DFT results

| compound | space group | case | method | remark | result | experiment |
|---|---|---|---|---|---|---|
| TaMoS2Se2 | #156 | neutral Se-on-S antisite defect (next to 3 Mo), 24-atom cell | PBE+D3(BJ) | - | mean outward shift of the defect site's first shell of neighbours 0.028 Å; largest shift of a host atom 0.028 Å | - |
| TaNbS4 | Cm | sheet, 1 layer | PBE+D3(BJ) | - | mean distance to the nearest neighbour 2.466 Å; height between the outermost atoms 3.165 Å; lattice constant a 3.306 Å; lattice constant b 5.747 Å | - |
| Sr2HfZrO6 | #160 | - | HSE06@PBE | - | theoretical band gap 5.40 eV | - |
| Sn3Se2S4 | #2 | nanosheet, 1 layer | HSE06@PBE | - | theoretical band gap 1.98 eV | - |
| SnCa3Hf4O12 | #204 | - | PBEsol | - | volume 13.0 Å³ per atom | - |
| ordered HgSe0.5Te0.5 | #160 | (11-20)-oriented surface, 4.5 Å film | HSEsol | - | electron affinity 3.76 eV | - |
| HfSnS4 | #12 | - | PBE+D3(BJ) | - | density of states within about 0.2 eV of the Fermi level 0.068 states/eV per atom | - |
| Ti4TaMo2Al9 | #47 | - | PBE | - | volume 15.9 Å³ per atom | - |
| ordered Al0.75In0.25As | #215 | substitutional S on the As site, 1 in 16 | LDA | - | theoretical widest gap near the Fermi level 1.291 eV; theoretical gap between filled and empty levels 0.000 eV | - |
| WN (tungsten mononitride) | #164 | neutral W vacancy defect, 36-atom cell, W-rich | PBE | doubtful: it includes the strain energy of another functional's geometry | defect formation energy -1.21 eV | - |
| B3 zinc monoxide | - | (110)-oriented surface, 9.7 Å film | PBEsol | - | electron affinity 4.91 eV | ZnO (P63mc): electron affinity = 4.45 eV |
| NiSnBr6 | #146 | nanosheet, 1 layer | HSEsol | - | largest spin moment on one atom 1.576 μB | - |
| LaMg2Al3 | #191 | substitutional Au on the Mg site, 1 in 12 | PBEsol | - | substitution energy -1.43 eV | - |
| La2AlGaO6 | R-3 | - | PBE | - | density 6.689 g/cm³; mean distance to the nearest neighbour 2.038 Å; lattice constant a 5.508 Å; lattice constant c 13.33 Å; mean distance from Al to its 6 nearest neighbours 1.926 Å; mean distance from Ga to its 6 nearest neighbours 2.003 Å | - |
| D022 tantalum trialuminide | - | - | RPBE | - | density of states within about 0.2 eV of the Fermi level 0.167 states/eV per atom; mean Fermi velocity 3.490 10⁵ m/s | - |
| NbB (niobium monoboride) | - | (001) thin film, about 8 Å thick | r2SCAN | - | work function 3.44 eV | - |
| zinc-blende InSb | F-43m | (110) surface, 14.1 Å film | PBE+D3(BJ) | doubtful: it includes the strain energy of another functional's geometry | surface energy 0.53 J/m² | - |
| WSSe | #164 | nanosheet, 2 layers | HSE06@PBE | - | electron affinity 3.11 eV | - |
| CaCO | I4mm | (100) surface, 9.0 Å film | PBE+D3 | - | work function 2.63 eV | - |
| TiRuGe | #129 | (001)-oriented surface, 18.2 Å film | revPBE | - | surface energy 0.83 J/m² | - |
| ZrTiSi2O8 | Pm | - | PBEsol | doubtful | mean electron mass 2.47 electron masses | - |
| ordered Sc0.5In0.5N | #25 | - | PET-OMat-S+D3(BJ) (machine-learned potential) | - | shear modulus (Hill average) 112.5 GPa; Young's modulus (Hill average) 280.2 GPa; Poisson's ratio (Hill average) 0.246 | - |
| In3GaAlAs5 | #160 | (11-20)-oriented surface, 8.4 Å film | PBEsol | - | ionization potential 5.04 eV | - |
| ordered Hf0.5Zr0.5 | #166 | - | PET-MAD-S 1.6 (machine-learned potential) | - | energy of formation 0.06 eV per atom | - |